Relaxed structures from a DFT study of interstitial H near the interface of HfO2 on GaN(0001)

They can include metastable forms and reference structures, such as a clean host or a free molecule. Learned potentials proposed many of the starting structures, and made any amorphous part.

A periodic cell (Ga75H5Hf36N75O73, charge -1), relaxed in r2SCAN:
264
Lattice="11.4785 0 0 -0.4415 11.47 0 0.3635 -0.1144 23.3649" pbc="T T T"
N 8.937 2.579 0.05
N 6.708 0.398 0.075
N 5.775 3.338 0.061
N 2.562 3.953 0.104
N 10.974 4.71 0.125
N 4.897 6.349 0.099
N 1.83 7.006 0.12
N 10.244 7.86 0.099
N 0.992 10.23 0.107
N 0.559 1.558 0.164
N 6.994 8.617 0.213
N 4.162 9.323 0.219
N 8.006 5.619 0.257
N 9.319 10.9 0.322
N 3.665 0.946 0.361
Ga 4.369 4.538 0.713
Ga 0.553 8.408 0.704
Ga 8.808 9.056 0.736
Ga 8.474 0.82 0.768
Ga 10.722 2.89 0.79
Ga 7.541 3.767 0.764
Ga 1.259 5.244 0.788
Ga 9.832 6.091 0.817
Ga 2.79 10.567 0.772
Ga 5.387 1.595 0.877
Ga 2.242 2.174 0.876
Ga 6.625 6.838 0.943
Ga 3.552 7.573 0.879
Ga 5.835 10.06 0.852
Ga -0.347 11.354 0.981
N 8.461 0.73 2.734
N 7.566 3.794 2.732
N 4.441 4.548 2.709
N 1.354 5.293 2.744
N 0.509 8.363 2.702
N 8.877 9.107 2.729
N 5.374 1.515 2.805
N 2.269 2.229 2.808
N 10.671 2.973 2.76
N 9.771 6.077 2.766
N 6.659 6.83 2.846
N 3.573 7.59 2.808
N 5.821 9.948 2.803
N 2.723 10.638 2.761
N -0.381 11.379 2.872
Ga 6.709 0.248 3.432
Ga 3.602 0.952 3.411
Ga 0.505 1.716 3.437
Ga 8.889 2.508 3.385
Ga 5.793 3.312 3.396
Ga 2.69 4.031 3.394
Ga 11.08 4.775 3.395
Ga 8.017 5.562 3.428
Ga 4.883 6.306 3.434
Ga 1.791 7.075 3.404
Ga 10.222 7.865 3.391
Ga 7.127 8.637 3.423
Ga 4.05 9.387 3.409
Ga 0.975 10.107 3.432
Ga 9.303 10.886 3.414
N 8.872 2.495 5.332
N 5.797 3.289 5.348
N 2.699 4.036 5.347
N 11.085 4.782 5.342
N 6.696 0.212 5.37
N 3.598 0.961 5.359
N 0.51 1.715 5.362
N 8.011 5.566 5.374
N 4.906 6.328 5.38
N 1.804 7.08 5.362
N 10.215 7.851 5.357
N 7.13 8.619 5.379
N 4.041 9.373 5.365
N 0.948 10.119 5.383
N 9.321 10.895 5.366
Ga 8.46 0.713 6.014
Ga 5.369 1.49 5.973
Ga 2.268 2.247 5.985
Ga 10.649 2.99 5.968
Ga 7.572 3.781 5.999
Ga 4.459 4.545 6
Ga 1.36 5.294 6.017
Ga 9.787 6.062 6.028
Ga 6.68 6.838 6.023
Ga 3.568 7.596 6.012
Ga 0.487 8.343 6.041
Ga 8.897 9.115 6.038
Ga 5.803 9.894 6.005
Ga 2.714 10.645 6.002
Ga 11.094 11.407 6
N 5.38 1.481 7.911
N 2.273 2.255 7.93
N 10.646 2.933 7.867
N 4.47 4.55 7.942
N 2.707 10.65 7.947
N 11.098 11.411 7.949
N 8.459 0.691 7.963
N 7.579 3.784 7.951
N 1.361 5.292 7.961
N 9.791 6.049 7.975
N 6.677 6.848 7.987
N 3.56 7.6 7.973
N 0.476 8.343 8.005
N 8.904 9.118 7.999
N 5.795 9.894 7.951
Ga 3.609 0.982 8.529
Ga 5.799 3.267 8.54
Ga 6.689 0.203 8.586
Ga 0.508 1.73 8.582
Ga 8.907 2.483 8.568
Ga 2.698 4.042 8.578
Ga 8.033 5.575 8.608
Ga 4.895 6.332 8.597
Ga 1.794 7.058 8.633
Ga 7.126 8.65 8.63
Ga 4.036 9.385 8.597
Ga 0.93 10.146 8.584
Ga 9.355 10.905 8.644
Ga 11.072 4.679 8.745
Ga 10.19 7.808 8.686
N 3.644 0.994 10.449
N 6.715 0.225 10.532
N 8.919 2.519 10.536
N 5.802 3.273 10.469
N 2.75 4.05 10.533
N 0.917 10.188 10.522
N 0.548 1.789 10.555
N 7.997 5.606 10.578
N 4.87 6.359 10.56
N 1.796 7.104 10.627
N 7.112 8.703 10.58
N 4.037 9.421 10.553
N 9.377 10.946 10.613
N 10.162 7.858 10.672
Ga 10.736 3.279 10.945
Ga 7.558 3.779 11.039
Ga 5.393 1.502 11.142
Ga 2.352 2.248 11.099
Ga 6.65 6.921 11.113
Ga 2.696 10.71 11.079
Ga 8.467 0.721 11.165
Ga 4.526 4.543 11.175
Ga 3.569 7.666 11.196
Ga 0.456 8.435 11.163
Ga 11.572 0.019 11.271
Ga 1.523 5.297 11.32
Ga 5.777 9.97 11.267
Ga 8.865 9.19 11.351
Ga 9.624 6.178 11.53
N 11.168 5.032 11.904
O 5.356 1.335 12.947
O 10.58 2.62 12.879
O 7.567 3.683 12.908
H 11.175 4.929 12.92
O 6.341 7.006 12.945
H 8.83 9.26 12.906
O 2.538 10.964 12.875
O 2.504 2.258 12.978
O 4.947 4.347 12.992
O 0.623 8.602 13.043
O 8.296 0.628 13.101
O 2.355 5.319 13.064
O 3.389 7.939 13.088
O 5.657 9.998 13.132
O 0.363 0.046 13.153
O 8.86 6.226 13.262
Hf 8.855 2.475 13.893
Hf 1.609 7.044 13.914
Hf 0.725 1.947 13.955
Hf 6.68 5.253 14.023
Hf 3.905 0.847 14.119
Hf 5.127 8.142 14.186
Hf 1.237 10.199 14.352
Hf 3.675 4.491 14.536
Hf 6.907 11.116 14.636
O 11.448 5.988 14.669
O 4.853 6.18 14.694
O 6.828 9.036 14.98
O 8.944 4.135 15.056
Hf 9.471 6.23 15.138
O 1.87 0.817 15.181
O 1.527 3.426 15.176
O 3.098 10.483 15.189
O 10.462 1.868 15.396
O 5.587 0.425 15.517
O 4.016 2.523 15.475
O 2.469 5.964 15.497
O 1.496 8.282 15.517
O 7.775 1.733 15.551
O 5.964 4.154 15.645
O 7.479 6.385 15.679
O -0.138 10.157 15.834
O 8.565 10.728 15.879
O 4.304 8.453 16.164
Hf 0.739 4.928 16.323
O 9.696 7.967 16.295
Hf 5.992 2.275 16.635
Hf 10.72 0.196 16.666
Hf 7.809 8.854 16.676
Hf 9.349 3.138 16.905
O 9.996 5.231 16.89
Hf 4.227 10.478 16.859
Hf 2.496 2.207 17.002
Hf 2.983 7.223 17.025
O 6.266 10.21 17.138
Hf 0.002 8.621 17.24
O 4.614 5.853 17.298
O 2.432 4.322 17.36
Hf 6.638 5.507 17.421
O 7.488 3.521 17.535
O 0.683 6.585 17.535
O 0.851 1.177 17.579
O 11.422 3.561 17.566
O 3.528 0.541 17.715
O 2.003 8.928 17.927
O 6.836 7.547 17.95
O 9.796 1.445 18.053
O 4.446 2.873 18.084
O 10.624 10.235 18.221
O 6.069 0.926 18.3
O 8.192 9.597 18.685
Hf 3.8 4.747 18.807
O 8.433 5.863 18.798
O 4.429 9.845 18.838
Hf 10.419 5.674 18.867
O 3.076 6.753 19.078
O 10.437 7.703 19.143
Hf 11.537 2.273 19.182
Hf 6.372 10.607 19.171
O 2.177 2.708 19.326
O 5.846 4.913 19.266
Hf 4.31 1.231 19.592
O 10.077 3.751 19.603
Hf 7.908 7.625 19.72
Hf 2.865 8.975 19.744
Hf 9.632 10.518 19.964
O 11.394 0.597 20.331
O 8.341 0.215 20.433
O 2.337 10.747 20.38
O 6.429 8.968 20.468
O 5.692 0.117 20.727
O 5.546 2.56 20.667
O 1.369 5.125 20.655
O 1.336 7.921 20.848
O 3.891 4.722 20.97
O 9.026 8.78 21.02
O 10.077 5.919 21.068
O 3.994 7.933 21.139
Hf 6.139 4.46 21.168
O 6.903 6.49 21.178
O 11.675 2.883 21.275
O 7.924 3.465 21.259
Hf 10.829 7.87 21.311
O 11.152 9.898 21.259
O 2.954 1.51 21.355
Hf 2.143 3.36 21.429
Hf 2.614 6.457 21.396
Hf 7.068 1.38 21.509
Hf 1.43 -0.025 21.636
Hf 9.982 3.942 21.647
Hf 5.78 8.037 22.068
H 8.266 5.751 22.633
H 3.993 0.927 22.706
H 9.793 10.768 22.676

A periodic cell (Ga75H5Hf36N75O73, charge +1), relaxed in r2SCAN:
264
Lattice="11.4785 0 0 -0.4415 11.47 0 0.3635 -0.1144 23.3649" pbc="T T T"
N 6.721 0.424 0.077
N 8.947 2.607 0.072
N 5.774 3.385 0.073
N 2.566 3.982 0.114
N 10.979 4.729 0.139
N 4.892 6.383 0.107
N 1.835 7.029 0.14
N 10.254 7.874 0.083
N 1 10.255 0.103
N 0.577 1.598 0.168
N 7.005 8.638 0.191
N 4.166 9.347 0.2
N 8.014 5.638 0.258
N 9.333 10.932 0.316
N 3.671 0.981 0.362
Ga 4.369 4.572 0.726
Ga 0.555 8.434 0.701
Ga 8.821 9.082 0.715
Ga 8.486 0.849 0.781
Ga 10.734 2.916 0.813
Ga 7.544 3.792 0.78
Ga 1.259 5.266 0.804
Ga 9.838 6.113 0.823
Ga 5.844 10.081 0.835
Ga 2.802 10.598 0.763
Ga 5.395 1.631 0.869
Ga 2.25 2.203 0.898
Ga 6.636 6.863 0.937
Ga 3.555 7.609 0.89
Ga -0.334 11.395 0.979
N 8.473 0.767 2.746
N 7.579 3.819 2.749
N 4.447 4.578 2.72
N 0.517 8.397 2.702
N 8.887 9.14 2.714
N 5.384 1.545 2.799
N 2.273 2.261 2.83
N 10.681 3.007 2.782
N 1.36 5.322 2.763
N 9.781 6.106 2.775
N 6.669 6.859 2.84
N 3.582 7.624 2.814
N 5.83 9.979 2.789
N 2.734 10.67 2.754
N -0.37 11.42 2.875
Ga 6.717 0.276 3.423
Ga 3.615 0.982 3.404
Ga 8.906 2.539 3.406
Ga 5.801 3.338 3.394
Ga 2.7 4.062 3.404
Ga 11.087 4.805 3.41
Ga 8.024 5.592 3.425
Ga 4.893 6.338 3.426
Ga 1.8 7.11 3.397
Ga 10.228 7.9 3.378
Ga 7.136 8.67 3.405
Ga 4.062 9.423 3.402
Ga 0.986 10.144 3.421
Ga 9.313 10.916 3.406
Ga 0.507 1.752 3.461
N 5.812 3.313 5.349
N 6.709 0.243 5.367
N 3.609 0.993 5.356
N 0.503 1.764 5.401
N 8.906 2.531 5.372
N 2.712 4.067 5.364
N 11.097 4.82 5.375
N 8.019 5.596 5.377
N 4.918 6.357 5.373
N 1.82 7.116 5.363
N 10.222 7.89 5.35
N 7.138 8.651 5.363
N 4.054 9.409 5.361
N 0.959 10.164 5.377
N 9.331 10.93 5.363
Ga 11.54 -0.03 5.995
Ga 8.469 0.742 6.011
Ga 5.379 1.514 5.967
Ga 2.282 2.27 5.98
Ga 10.665 3.045 6.03
Ga 7.582 3.808 5.994
Ga 4.482 4.575 5.987
Ga 1.382 5.335 6.003
Ga 9.786 6.11 6.005
Ga 6.687 6.875 6.003
Ga 3.589 7.632 5.994
Ga 0.499 8.386 6.012
Ga 8.897 9.153 6.017
Ga 5.818 9.925 5.996
Ga 2.728 10.68 5.992
N 5.39 1.495 7.911
N 2.284 2.27 7.93
N 4.497 4.572 7.933
N 5.814 9.916 7.949
N 2.722 10.683 7.942
N 11.54 -0.012 7.953
N 8.473 0.728 7.969
N 10.677 3.05 8.008
N 7.594 3.801 7.951
N 1.387 5.337 7.975
N 9.783 6.107 7.972
N 6.687 6.877 7.968
N 3.59 7.631 7.962
N 0.492 8.387 7.974
N 8.897 9.159 7.979
Ga 3.626 1.005 8.538
Ga 5.814 3.274 8.53
Ga 2.735 4.049 8.537
Ga 6.698 0.22 8.586
Ga 0.537 1.754 8.596
Ga 8.9 2.506 8.584
Ga 11.099 4.851 8.629
Ga 8.012 5.597 8.581
Ga 4.918 6.355 8.582
Ga 1.827 7.127 8.593
Ga 10.2 7.886 8.64
Ga 7.133 8.665 8.634
Ga 4.054 9.421 8.581
Ga 0.947 10.187 8.559
Ga 9.356 10.93 8.636
N 6.705 0.205 10.539
N 3.648 1.014 10.468
N 5.822 3.253 10.461
N 2.768 4.038 10.479
N 7.994 5.587 10.539
N 4.041 9.434 10.542
N 0.94 10.201 10.498
N 0.566 1.768 10.583
N 8.902 2.484 10.564
N 11.11 4.865 10.648
N 4.896 6.35 10.559
N 1.816 7.128 10.587
N 10.191 7.885 10.605
N 7.121 8.677 10.595
N 9.378 10.933 10.605
Ga 7.556 3.784 11.046
Ga 2.373 2.271 11.128
Ga 10.678 3.038 11.076
Ga 4.529 4.522 11.107
Ga 1.474 5.289 11.104
Ga 6.683 6.889 11.142
Ga 3.595 7.668 11.134
Ga 0.473 8.45 11.11
Ga 2.709 10.724 11.082
Ga 11.577 -0.024 11.243
Ga 8.447 0.671 11.17
Ga 5.401 1.493 11.17
Ga 9.71 6.129 11.294
Ga 8.883 9.162 11.35
Ga 5.78 9.944 11.27
O 10.603 2.882 12.95
O 7.497 3.665 12.918
O 4.771 4.18 12.938
O 2.02 5.274 12.935
H 8.866 9.237 12.902
O 2.484 11.032 12.868
O 5.371 1.257 12.977
O 2.498 2.395 13.031
O 6.452 6.859 12.993
O 3.461 7.904 13.043
O 0.659 8.611 12.986
O 0.305 0.073 13.126
O 8.317 0.614 13.102
O 9.323 6.213 13.095
O 5.653 9.909 13.139
H 11.32 5.229 13.81
Hf 1.741 7.123 13.828
Hf 8.807 2.477 13.906
Hf 0.678 1.917 13.975
Hf 6.38 5.044 14.077
Hf 3.91 0.816 14.17
Hf 5.225 8.03 14.185
Hf 3.304 4.303 14.33
Hf 1.196 10.206 14.335
O 11.44 5.856 14.54
O 4.663 6.021 14.573
Hf 6.88 11.099 14.633
Hf 9.32 6.215 15.047
O 6.86 9.006 14.981
O 8.933 4.11 15.069
O 1.849 0.818 15.173
O 1.43 3.435 15.157
O 3.042 10.449 15.181
O 10.45 1.846 15.365
O 2.393 5.9 15.41
O 1.423 8.254 15.443
O 7.732 1.706 15.51
O 3.943 2.525 15.454
O 5.549 0.377 15.556
O 7.377 6.302 15.551
O 6.006 4.077 15.788
O 11.319 10.157 15.812
O 8.545 10.753 15.882
O 4.3 8.365 16.079
O 9.69 7.94 16.21
Hf 0.713 4.92 16.37
Hf 10.716 0.189 16.683
Hf 6.002 2.206 16.72
Hf 7.847 8.888 16.689
O 10.02 5.297 16.819
Hf 9.358 3.137 16.914
Hf 4.174 10.362 16.857
Hf 2.988 7.111 16.99
Hf 2.528 2.172 17.061
O 6.226 10.166 17.131
Hf 0.007 8.591 17.194
O 4.63 5.833 17.296
O 2.415 4.314 17.352
Hf 6.644 5.447 17.434
O 0.759 6.611 17.449
O 0.834 1.212 17.572
O 7.529 3.447 17.59
O 11.355 3.618 17.644
O 3.548 0.497 17.724
O 2.082 8.914 17.83
O 6.903 7.499 17.889
O 9.787 1.438 18.039
O 4.415 2.815 18.108
O 10.633 10.206 18.199
O 6.129 0.924 18.363
O 8.197 9.586 18.674
Hf 3.803 4.712 18.819
O 8.409 5.792 18.794
O 4.432 9.822 18.847
Hf 10.366 5.61 18.866
O 3.056 6.708 19.047
O 10.489 7.641 19.083
Hf 11.516 2.266 19.223
Hf 6.378 10.571 19.168
O 2.111 2.751 19.336
O 5.842 4.848 19.254
O 10.037 3.711 19.648
Hf 4.322 1.132 19.653
Hf 7.889 7.579 19.724
Hf 2.855 8.913 19.708
Hf 9.648 10.483 19.96
O 11.404 0.566 20.328
O 8.361 0.167 20.439
O 6.438 8.914 20.439
O 2.363 10.713 20.355
O 5.532 2.5 20.703
O 5.71 0.048 20.75
O 1.35 5.128 20.753
O 1.363 7.897 20.843
O 3.889 4.697 20.962
O 10.039 5.908 21.047
O 9.049 8.726 20.973
O 4.005 7.907 21.104
Hf 6.136 4.405 21.184
O 6.884 6.452 21.17
O 11.171 9.857 21.237
O 2.947 1.489 21.324
O 11.647 2.864 21.298
O 7.913 3.418 21.27
Hf 10.852 7.824 21.292
Hf 2.637 6.436 21.446
Hf 7.094 1.339 21.501
Hf 2.115 3.346 21.46
Hf 1.453 -0.069 21.622
Hf 9.967 3.93 21.685
Hf 5.771 8.028 22.071
H 8.27 5.766 22.633
H 3.989 0.969 22.709
H 9.797 10.828 22.67

A periodic cell (Ga75H5Hf36N75O73, charge +1), relaxed in r2SCAN:
264
Lattice="11.4785 0 0 -0.4415 11.47 0 0.3635 -0.1144 23.3649" pbc="T T T"
N 6.718 0.413 0.082
N 8.949 2.594 0.071
N 5.778 3.363 0.074
N 2.566 3.967 0.11
N 10.981 4.717 0.14
N 4.896 6.366 0.104
N 1.833 7.017 0.13
N 10.251 7.868 0.095
N 0.998 10.244 0.105
N 0.571 1.578 0.172
N 7.001 8.628 0.199
N 4.166 9.335 0.206
N 8.014 5.627 0.262
N 9.329 10.919 0.324
N 3.671 0.966 0.366
Ga 4.372 4.556 0.72
Ga 0.557 8.423 0.702
Ga 8.815 9.071 0.723
Ga 8.483 0.836 0.781
Ga 10.736 2.901 0.813
Ga 7.546 3.78 0.779
Ga 1.262 5.255 0.799
Ga 9.839 6.102 0.822
Ga 5.841 10.071 0.84
Ga 2.8 10.584 0.764
Ga 5.393 1.615 0.876
Ga 2.247 2.189 0.892
Ga 6.634 6.851 0.937
Ga 3.555 7.593 0.881
Ga -0.337 11.376 0.984
N 8.471 0.754 2.748
N 7.578 3.807 2.75
N 4.447 4.564 2.715
N 0.517 8.384 2.703
N 8.885 9.127 2.721
N 5.383 1.532 2.805
N 2.272 2.247 2.827
N 10.681 2.993 2.783
N 1.361 5.308 2.759
N 9.781 6.093 2.776
N 6.668 6.846 2.842
N 3.581 7.61 2.809
N 5.828 9.967 2.794
N 2.733 10.657 2.756
N -0.372 11.405 2.879
Ga 6.716 0.263 3.427
Ga 3.612 0.968 3.405
Ga 8.905 2.525 3.404
Ga 5.8 3.326 3.393
Ga 2.7 4.048 3.398
Ga 11.088 4.792 3.406
Ga 8.023 5.58 3.423
Ga 4.891 6.324 3.423
Ga 1.801 7.096 3.393
Ga 10.228 7.887 3.377
Ga 7.133 8.657 3.406
Ga 4.06 9.408 3.4
Ga 0.986 10.131 3.422
Ga 9.311 10.904 3.407
Ga 0.508 1.738 3.458
N 5.81 3.301 5.349
N 6.707 0.23 5.371
N 3.608 0.98 5.358
N 0.504 1.749 5.399
N 8.903 2.516 5.37
N 2.713 4.053 5.36
N 11.097 4.807 5.373
N 8.017 5.584 5.378
N 4.914 6.344 5.371
N 1.82 7.103 5.359
N 10.221 7.878 5.352
N 7.136 8.64 5.366
N 4.052 9.395 5.361
N 0.959 10.151 5.378
N 9.329 10.917 5.364
Ga 8.467 0.727 6.011
Ga 5.377 1.502 5.968
Ga 2.282 2.258 5.979
Ga 10.664 3.028 6.021
Ga 7.579 3.794 5.989
Ga 4.481 4.563 5.988
Ga 1.386 5.322 5.995
Ga 9.786 6.097 5.999
Ga 6.681 6.863 6
Ga 3.588 7.619 5.995
Ga 0.501 8.373 6.008
Ga 8.895 9.142 6.015
Ga 5.813 9.912 5.998
Ga 2.729 10.666 5.993
Ga 11.098 11.425 5.994
N 5.39 1.487 7.913
N 2.285 2.259 7.928
N 7.59 3.788 7.947
N 4.497 4.562 7.937
N 2.724 10.67 7.945
N 11.538 -0.029 7.953
N 8.471 0.712 7.97
N 10.675 3.029 7.997
N 1.393 5.324 7.966
N 9.783 6.093 7.973
N 6.678 6.868 7.966
N 3.586 7.618 7.962
N 0.496 8.376 7.971
N 8.895 9.148 7.98
N 5.809 9.904 7.952
Ga 3.625 0.993 8.538
Ga 5.812 3.264 8.534
Ga 2.736 4.037 8.54
Ga 6.695 0.208 8.585
Ga 0.539 1.737 8.59
Ga 8.897 2.493 8.575
Ga 11.11 4.825 8.6
Ga 8.001 5.587 8.56
Ga 4.91 6.346 8.594
Ga 1.826 7.112 8.597
Ga 10.206 7.881 8.619
Ga 7.129 8.654 8.632
Ga 4.049 9.402 8.591
Ga 0.949 10.176 8.56
Ga 9.356 10.919 8.641
N 6.702 0.195 10.537
N 3.649 1.005 10.468
N 5.821 3.247 10.471
N 2.769 4.028 10.482
N 7.988 5.585 10.522
N 0.942 10.193 10.499
N 0.569 1.751 10.572
N 8.895 2.472 10.553
N 11.122 4.832 10.616
N 4.885 6.345 10.571
N 1.803 7.111 10.587
N 10.2 7.883 10.596
N 7.119 8.669 10.593
N 4.034 9.411 10.551
N 9.377 10.919 10.618
Ga 7.554 3.772 11.035
Ga 2.371 2.261 11.129
Ga 10.677 3.009 11.066
Ga 4.527 4.518 11.121
Ga 1.474 5.274 11.119
Ga 9.749 6.111 11.144
Ga 0.486 8.448 11.119
Ga 2.712 10.714 11.085
Ga 8.443 0.662 11.174
Ga 5.399 1.481 11.171
Ga 6.667 6.888 11.151
Ga 3.569 7.652 11.187
Ga 11.582 -0.034 11.255
Ga 8.877 9.15 11.345
Ga 5.772 9.935 11.267
O 10.592 2.801 12.923
O 7.616 3.795 12.93
O 2.028 5.261 12.939
H 8.883 9.145 12.903
O 2.498 11.036 12.867
O 5.383 1.285 12.981
O 2.5 2.404 13.031
O 4.787 4.191 12.956
H 8.777 5.142 12.961
O 9.281 5.984 13.018
O 6.443 6.888 13.007
O 0.612 8.625 12.997
O 0.323 0.067 13.129
O 8.301 0.617 13.104
O 3.386 7.877 13.072
O 5.637 9.924 13.131
Hf 8.836 2.451 13.941
Hf 1.541 7.055 13.887
Hf 0.682 1.913 13.983
Hf 6.343 5.091 14.12
Hf 3.919 0.829 14.173
Hf 5.14 8.056 14.179
Hf 3.278 4.309 14.317
Hf 1.231 10.196 14.345
O 4.656 6.046 14.602
Hf 6.868 11.093 14.638
O 11.404 6.037 14.688
O 6.814 9.014 14.988
O 9.035 4.087 15.09
O 1.867 0.8 15.158
O 1.445 3.413 15.193
Hf 9.434 6.198 15.163
O 3.088 10.453 15.168
O 10.455 1.809 15.353
O 2.394 5.892 15.421
O 7.747 1.716 15.536
O 3.952 2.539 15.452
O 1.481 8.279 15.475
O 5.561 0.399 15.559
O 7.429 6.288 15.553
O 6.021 4.09 15.812
O 11.329 10.141 15.813
O 8.544 10.741 15.869
O 4.305 8.383 16.108
Hf 0.685 4.954 16.333
O 9.678 7.949 16.255
Hf 10.723 0.17 16.68
Hf 5.996 2.219 16.732
Hf 7.822 8.887 16.683
Hf 9.353 3.119 16.946
O 9.961 5.306 16.895
Hf 4.186 10.391 16.867
Hf 2.987 7.127 16.986
Hf 2.521 2.211 17.054
O 6.231 10.188 17.144
Hf 0.019 8.597 17.219
O 4.644 5.851 17.3
O 2.402 4.344 17.369
Hf 6.665 5.457 17.453
O 0.732 6.602 17.505
O 0.836 1.214 17.55
O 7.531 3.452 17.616
O 11.35 3.618 17.616
O 3.552 0.52 17.711
O 6.908 7.502 17.896
O 2.064 8.92 17.856
O 9.793 1.419 18.045
O 4.42 2.841 18.103
O 10.642 10.209 18.211
O 6.118 0.935 18.368
O 8.197 9.597 18.676
Hf 3.804 4.741 18.808
O 8.421 5.802 18.846
Hf 10.399 5.623 18.913
O 4.429 9.839 18.853
O 3.072 6.737 19.049
O 10.453 7.66 19.119
Hf 11.532 2.266 19.208
Hf 6.376 10.586 19.184
O 2.135 2.708 19.32
O 5.848 4.866 19.261
Hf 4.31 1.158 19.644
O 10.05 3.704 19.647
Hf 7.906 7.597 19.723
Hf 2.857 8.934 19.718
Hf 9.641 10.498 19.965
O 11.401 0.579 20.325
O 8.352 0.182 20.445
O 6.433 8.925 20.441
O 2.352 10.731 20.358
O 5.529 2.52 20.699
O 1.366 5.12 20.684
O 5.699 0.068 20.755
O 1.347 7.904 20.838
O 3.891 4.711 20.962
O 9.038 8.752 20.999
O 10.078 5.9 21.074
O 3.997 7.915 21.119
Hf 6.141 4.423 21.181
O 6.895 6.465 21.176
O 11.163 9.877 21.249
O 2.952 1.499 21.34
O 11.673 2.869 21.294
O 7.916 3.429 21.274
Hf 10.841 7.848 21.308
Hf 2.137 3.354 21.445
Hf 2.623 6.445 21.422
Hf 7.08 1.355 21.511
Hf 1.446 -0.051 21.63
Hf 9.977 3.917 21.687
Hf 5.775 8.025 22.067
H 8.273 5.754 22.636
H 3.995 0.955 22.713
H 9.796 10.806 22.677
